First-principles data

A sheet of ordered As₂S₁.₅Se₁.₅ (+2% equibiaxial in-plane strain) was studied in HSE06@PBE, where its calculated Eg equals 1.34 eV.

Within PBE0, In3Ga2P2As3 (R3m) (at 2 GPa) is found to have a calculated Eg of 1.44 eV.

Within r2SCAN, cubic BaTiO₃ (Pm3̄m) (-1.5% equibiaxial strain in (001)) is found to have a calculated Eg of 2.13 eV. In experiments on unstrained BaTiO3 (Pm-3m), the band gap is 3.41 eV (thermal gap from high-temperature equilibrium conductivity (above 600 C), conductivity minimum vs PO2).

Within PBE+U, HgF₂ (Fm3̄m) is found to have a calculated Eg of 0.92 eV.

NaLiNb₂O₆ (R3) was studied in PBEsol, where its calculated Eg equals 3.13 eV.

ordered Pt₂Ge₀.₇₅Si₀.₂₅ (Pmm2) was studied in LAK, where its calculated Eg equals 0.00 eV.

Within LDA (VWN), ZnGaPS (R3m) (-0.5% equibiaxial strain in (0001)) is found to have a calculated Eg of 1.66 eV.

Within PBE, GaAl₂N₂P (P2₁) (lattice parameters set to GaAl₂N₂As values) is found to have a calculated Eg of 2.31 eV.

Within TPSS, ordered Mg₀.₃₇₅Zn₀.₆₂₅O (Pm) is found to have a calculated Eg of 1.74 eV.

Na₂O (Pn3̄m) was studied in vdW-DF-C09, where its calculated Eg equals 0.68 eV.

monoclinic LaTaO₄ (P2₁/c) (under uniaxial strain of +0.5% in the [010] direction) was studied in LDA, where its calculated Eg equals 3.41 eV.

Within PBE+D3(BJ), SiC (P3m1) (-0.75% biaxial strain in the (0001) plane) is found to have a calculated Eg of 1.75 eV. In the lab, unstrained SiC (4H) shows a band gap of 3.2 eV (approximate value).

Within PBE, HfSnO4 (P-4m2) is found to have a calculated Eg of 1.78 eV.

In4Sb3P (P-43m) (on the lattice of In4As3P) was studied in PBEsol (remark: doubtful: the gap is so narrow that the bands may be crossed or inverted), where its calculated Eg equals 0.14 eV.

CrMoN2 (Pmm2) was studied in vdW-DF-cx, where its calculated Eg equals 0.00 eV.

Within PBE, SbVAs₂Cl₂ (P6̄m2) (lattice parameters set to SbVAs₂Br₂ values) is found to have a calculated Eg of 0.00 eV.

Within r²SCAN+D3(BJ), AlB₃P₄ (Imm2) is found to have a calculated Eg of 0.95 eV.

Within GLLB-SC, Pb₂AlBiO₆ (Fm3̄m) (external pressure of 4 GPa) is found to have a calculated Eg of 1.56 eV.

Within r2SCAN, a sheet of Ge2MoCrTe6 is found to have a calculated Eg of 0.55 eV.

CsLaO₂ (P4mm) was studied in HSE06@PBE, where its calculated Eg equals 2.85 eV.

Cd₄As₂S (P3m1) was studied in r2SCAN, where its calculated Eg equals 0.00 eV.

Within PBEsol0, GeSi₃C₃Sn (C2) (+4.5% (001) biaxial strain, out-of-plane dimension fixed) (remark: doubtful: the step to a band edge, which was taken from another method's bands, may not hold here) is found to have a calculated Eg of 1.62 eV.

Within GLLB-SC, WHfSi₂O₈ (Imm2) is found to have a calculated Eg of 1.39 eV.

Sc₂Ge₂Te₅ (P3̄m1) was studied in PW91, where its calculated Eg equals 0.66 eV.